CsTl3In2Cl6 (space group C2/m); r2SCAN+rVV10; formation enthalpy: -1.31 eV atom⁻¹
LaTeO4Cl (space group C2/m); r2SCAN shifted to the HSE06 gap; refractive index n_b at 589 nm: 1.77; n at 589 nm along the indicatrix axis 5° from the crystallographic c axis: 1.87; index of refraction at 589 nm approximately perpendicular to the bc-plane: 1.90
CsKTlSb (space group Amm2); r2SCAN+rVV10; per-atom electron population of the occupied Cs(5p) states: 5.9; DOS-weighted average of E − E_VBM over occupied Cs 5p states: -9.82 eV; per-atom electron population of the occupied K(3p) states: 6.0; DOS-weighted average of E − E_VBM over occupied K 3p states: -14.88 eV; per-atom electron population of the occupied Tl(6s) states: 1.7; DOS-weighted average of E − E_VBM over occupied Tl 6s states: -5.93 eV
Nd4N2S3 (space group C2/m); DFT (r2SCAN); m_e* along b: 0.47 m_0; conduction-band effective mass at 8° from the a axis: 2.1 m_0; effective mass of electrons at an angle of 8° to the normal of the ab plane: 6.5 m_0